Simulation summary

GGA-PBEsol gives InAlPSb [R3m] (-1.2% biaxial strain in the (0001) plane) (remark: without LO-TO splitting) a highest Γ-point phonon frequency of 351 cm-1. r²SCAN predicts that Sr2AuBiO6 [C2/m] (remark: without LO-TO splitting) has a highest Γ-point phonon frequency of 679 cm-1. r²SCAN gives Hf2N2Se [P-3m1] (remark: without LO-TO splitting) a highest Γ-point phonon frequency of 606 cm-1. GGA-PBEsol gives Zr2ZnAl3 [R-3m] (remark: without LO-TO splitting) a highest Γ-point phonon frequency of 471 cm-1. HISS+SOC gives MgHf2Ti [P4/mmm] (remark: without LO-TO splitting) a highest Γ-point phonon frequency of 243 cm-1. r2SCAN+D3(BJ) predicts that VF2Cl2 [P2/c] (at 1.5 GPa) (remark: without LO-TO splitting) has a highest Γ-point phonon frequency of 627 cm-1. GGA-PBEsol predicts that CaTaIr [P4/nmm] (remark: without LO-TO splitting) has a highest Γ-point phonon frequency of 201 cm-1. r²SCAN predicts that AlScIn2N4 [Cmmm] (remark: without LO-TO splitting) has a highest Γ-point phonon frequency of 670 cm-1.